Within HISS, the (001) surface of BaMgS2 (space group Pnma) (6.9 Å film) (remark: doubtful: it includes the strain energy of another functional's geometry) is found to have an E_surf of 0.6 J/m².
an AuCa2N(110) slab (space group Cmcm, orthorhombic) (3.4-Å-thick slab) was studied in LDA (remark: doubtful: it includes the strain energy of another functional's geometry), where its E_surf equals 1.0 J/m².
an AuPt2Ca3(010) slab (space group Cmmm, orthorhombic) (14.7-Å-thick slab) was studied in MACE-MPA-0 (machine-learned potential), where its E_surf equals 0.7 J/m².
Within MACE-MPA-0 (machine-learned potential), the (100) surface of MgZn3O4 (space group I4/mmm) (10.6 Å film) is found to have an E_surf of 0.7 J/m².
Within HISS, a PtCoIr2(11-20) slab (space group R3m, rhombohedral) (4.0-Å-thick slab) (remark: doubtful: it includes the strain energy of another functional's geometry) is found to have an E_surf of 2.6 J/m².
Within BEEF-vdW, a Cu2O(101) slab (space group P43212, tetragonal) (3.5-Å-thick slab) (remark: doubtful: it includes the strain energy of another functional's geometry) is found to have an E_surf of 0.4 J/m².
Within rigid-ion Morse (force field), a ZnMgO2(100) slab (space group P-4m2, tetragonal) (4.9-Å-thick slab) is found to have an E_surf of 1.3 J/m².
Within rev-vdW-DF2, a CaSr4Ba(101) slab (space group P4/mmm, tetragonal) (13.3-Å-thick slab) (remark: doubtful: it includes the strain energy of another functional's geometry) is found to have an E_surf of 0.5 J/m².
Within SevenNet-l3i5 (machine-learned potential), the (10-10) surface of MgLaPd2Ge2 (space group P-3m1) (15.0 Å film) is found to have an E_surf of 1.1 J/m².
a NbNaK2O4(100) slab (space group I-4, tetragonal) (14.3-Å-thick slab) was studied in HSE06 (remark: doubtful: it includes the strain energy of another functional's geometry), where its E_surf equals 0.4 J/m².
Within r2SCAN, the (010) surface of CrMoAs2 (space group Pmc21) (12.5 Å film) is found to have an E_surf of 2.3 J/m².
a Cs5H4Br(100) slab (space group C2/m, monoclinic) (13.2-Å-thick slab) was studied in BEEF-vdW (remark: doubtful: it includes the strain energy of another functional's geometry), where its E_surf equals 0.2 J/m².
an AuScBa(101) slab (space group P4/nmm, tetragonal) (12.1-Å-thick slab) was studied in PBEsol, where its E_surf equals 0.8 J/m².
Within MACE-MPA-0 (machine-learned potential), a ZrHfB4(11-20) slab (space group P6/mmm, hexagonal) (4.7-Å-thick slab) is found to have an E_surf of 3.0 J/m².
Within EAM (force field), a Cu13Au2(001) slab (space group P-1, triclinic) (11.0-Å-thick slab) is found to have an E_surf of 1.5 J/m².
an Ir2Lu5(001) slab (space group C2/c, monoclinic) (3.5-Å-thick slab) was studied in MACE-MPA-0 (machine-learned potential), where its E_surf equals 1.1 J/m².